Simulation summary

| Formula | Symmetry | System | Theory | Remark | Result |
|---|---|---|---|---|---|
| hexagonal IrZn15 | P-6m2, hexagonal | Cd replacing Zn (site 1 of 5), 1-in-45 replacement | PBEsol | - | electronic density of states near the Fermi level (within about 0.4 eV) 0.269 states/eV per atom |
| TaMo4Se10 | P1 | V substituting for Mo (site 3 of 4), 1 in 8 | rVV10 | - | cell length a 5.879 Å; unit cell dimension b 6.723 Å; c-axis length 8.993 Å; average distance from the dopant site to its 6 nearest neighbors 2.532 Å; change in cell volume per atom -0.187 % |
| monoclinic In3GaSe4 | Cm, monoclinic | ultrathin sheet, 1-layer-thick film | HISS+SOC | doubtful | ionization potential (IP) 6.6 eV |
| rhombohedral caesium tribromide | R-3m, rhombohedral | (11-20)-oriented surface, 16.0 Å thin film | v2-sregTM | - | ionization potential (IP) 6.4 eV |
| trigonal PtAgBi2 | P-3m1, trigonal | (10-10)-oriented surface, 3.8 Å thin film | HSE06 | - | electronic density of states near the Fermi level (within about 0.2 eV) 0.201 states/eV per atom |
| trigonal Ta5Mo | P-3m1, trigonal | (10-10)-oriented surface, 15.9 Å thin film | PET-OMat-S (machine-learned potential) | - | surface energy γ 2.7 J/m² |
| tetragonal AgCu9 | P4/mmm, tetragonal | - | PET-OMAD-S (machine-learned potential) | - | bulk modulus K 147 GPa |
| hexagonal Nb3MoN4 | P-6m2, hexagonal | C replacing N (next to 6 Nb), 25% C substitution | PBEsol | - | electronic density of states near the Fermi level (within about 0.4 eV) 0.331 states/eV per atom |
| orthorhombic Zr3MoN6 | Cmc21, orthorhombic | - | r2SCAN | - | computed electronic band gap 1.8 eV |
| Ti3Rh | Cmcm | - | PET-OMAD-S (machine-learned potential) | - | arithmetic mean of the Voigt and Reuss shear moduli 50.93 GPa; isotropic Young's modulus in the Voigt–Reuss–Hill (VRH) scheme 136.2 GPa; Poisson's ratio (Voigt–Reuss–Hill average) 0.338; speed of sound (longitudinal, polycrystalline) 5.542 km/s; v_t (polycrystal) 2.745 km/s; Debye temperature from elastic constants 370.8 K |
| tetragonal Zr2PtGa2 | P4/mbm, tetragonal | neutral Pt vacancy, 30-atom host supercell | MS1 | - | electronic density of states near the Fermi level (within about 0.4 eV) 0.478 states/eV per atom |
| Ti2AlN | P63/mmc | - | LDA | - | electronic density of states near the Fermi level (within about 0.2 eV) 0.462 states/eV per atom |
| tetragonal MnCo3Ga4 | P4/mmm, tetragonal | (110)-oriented surface, 7.9 Å thin film | HSE06 | doubtful | E_vac − E_F 4.3 eV |
| ZrTa2Nb3 | P4/mmm | (110) surface, 9.3 Å film | r2SCAN+SOC | - | computed electronic band gap 0.0 eV |
| orthorhombic perovskite scandium chromite | - | neutral Sc vacancy, 40-atom host supercell | r2SCAN | not the ground state | avg. 1NN radial relaxation around the defect (+ outward, − inward) 0.178 Å; displacement d_max of the most displaced host atom 0.236 Å |
| BaMg6Zn4 | P-6m2 | neutral Zn vacancy (9-fold site), 33-atom cell | PBEsol | - | electronic density of states near the Fermi level (within about 0.4 eV) 0.442 states/eV per atom |